HSE06 run on monoclinic ZrO2, complex of calcium on the zirconium site and chlorine on the oxygen site, charge 0, spin 1/2, on the O site with 3 Zr at a mean 2.09 Å, about C1 symmetry, nucleus: Zr with 7 O at 2.07 to 2.29 Å and 1 Cl at 2.87 Å, 2.13 Å from the atom with the most spin (remark: this charge is never the stable one; the isotropic part lacks core polarization) finished: axial hyperfine parameter b of ⁹¹Zr (defined by A∥ = a + 2b) = -0.36 MHz
r²SCAN on HSE06 geometries run on HfZrO4 (Pc), Al on Hf's site next to W on Hf's site, polar orthorhombic phase, Hf and Zr in alternate (001) planes, charge -1, spin 1, about C1 symmetry, nucleus: Zr with 7 O at 2.02 to 2.34 Å, 3.41 Å from the atom with the most spin (remark: hardly checked against measurements for such a metal; the isotropic part lacks core polarization; in a test radical the isotropic part was over 25% off the all-electron value) finished: axial hyperfine parameter b of ⁹¹Zr (defined by A∥ = a + 2b) = 0.23 MHz